## NaGe5 [#113]
DFT-PBEsol results
electronic density of states near the Fermi level (within about 0.4 eV): 0.192 states/eV per atom

## W3MoGeSi7 [Amm2], +3% biaxial strain in the (010) plane
DFT-PBE results
electronic density of states near the Fermi level (within about 0.4 eV): 0.206 states/eV per atom
strain-induced change in total energy: 34.32 meV per atom
average in-plane normal stress (+ tensile, − compressive): 12.37 GPa

## Nb3MoS8 [#25], under uniaxial strain of +1% in the [001] direction
vdW-DF-C09 results
remark: doubtful
electronic density of states near the Fermi level (within about 0.4 eV): 0.579 states/eV per atom

## ordered Ga1.5Al0.5BP3 [#187]
DFT (LDA) results
electronic density of states near the Fermi level (within about 0.4 eV): 0.331 states/eV per atom

## RuCu9Al2 [#164], at p = 2.5 GPa
LDA (VWN) results
electronic density of states near the Fermi level (within about 0.4 eV): 0.468 states/eV per atom

## MnFe2Ni9 [#123]
DFT-r2SCAN results
electronic density of states near the Fermi level (within about 0.4 eV): 0.530 states/eV per atom
spin polarisation near the Fermi level: -44.52 %
max. atomic spin moment ms: 3.613 μ_B

## Nb3AsP2 [Cm], +0.75% biaxial strain in the (001) plane
DFT-PBE results
electronic density of states near the Fermi level (within about 0.4 eV): 0.293 states/eV per atom
strain-induced change in total energy: 1.603 meV per atom
average in-plane normal stress (+ tensile, − compressive): 2.219 GPa

## Co3Ni5B4 [#38], (001)-plane biaxial strain: -3%, cell clamped out of plane
DFT-PBE results
electronic density of states near the Fermi level (within about 0.4 eV): 0.848 states/eV per atom
spin polarisation near the Fermi level: -18.62 %
max. atomic spin moment ms: 0.670 μ_B
strain-induced change in total energy: 32.44 meV per atom
average in-plane normal stress (+ tensile, − compressive): -20.82 GPa